Calculated properties

At the r2SCAN+rVV10 level, SrMgCu2Si2 (P-3m1) shows a formation enthalpy of -0.31 eV atom⁻¹.